DFT results

| formula | symmetry | method | remark | mean electron effective mass [m_e] |
|---|---|---|---|---|
| Ca2 S1 Se2 Sr1 | Immm | r2SCAN | doubtful | 0.41 |
| Bi2LuO4F | C2/m | r2SCAN+D3(BJ)-ATM | - | 0.42 |
| ordered Al0.5In0.5O | I4mm | r2SCAN+D4 | doubtful | 0.29 |
| AuAlO2 | Pna21 | PBEsol | - | 0.98 |
| Al2 Ga1 P2 Sb1 | I-4m2 | PBEsol+D3(BJ) | - | 0.35 |
| Mg2PbZnSe4 | I-42m | mBEEF | - | 0.59 |
| Ca1 Ge2 Te3 | Immm | r2SCAN | doubtful | 0.12 |
| O6 Pb1 Sn1 Ti2 | P4mm | r2SCAN | - | 1.10 |
| K3 Nb1 O4 | Imm2 | AM05 | - | 0.64 |
| Cu2ZnGeSe4 | I-4 | HLE17 | - | 0.11 |
| Sc2S2BrI | Pmm2 | LDA | doubtful | 1.58 |
| Bi1 Hf2 Na1 O6 | R3 | PBEsol | - | 0.58 |
| In1 O3 Sb1 | R3m | vdW-DF-C09 | - | 0.42 |
| Ca6SiGeO2 | Fm-3m | r2SCAN | doubtful: the gap is so narrow that the bands may be inverted | 0.05 |
| ordered SnS0.25Se0.5Te0.25 | R3m | PBEsol | doubtful: the gap is so narrow that the bands may be inverted | 0.12 |
| ordered In0.6Ga0.2Al0.2As | R3m | r2SCAN | - | 0.04 |
| Ag2 Ga1 S1 Sc1 Se3 | P1 | LDA | doubtful | 0.31 |
| CaIn2Te4 | Cccm | r2SCAN | - | 0.31 |
| Mg3 O8 Si1 Zn3 | C2/m | PBEsol | - | 0.30 |
| Ir1 Nb1 Si1 | F-43m | HLE17 | - | 0.21 |
| Al4As3Sb | P-4m2 | PBEsol | - | 0.20 |
| YAgSe2 | C2/m | r2SCAN | doubtful | 0.83 |
| As4 Be1 Cd1 Ge2 | I-4 | r2SCAN | - | 0.21 |
| K4SSe | C2/m | rVV10 | - | 0.25 |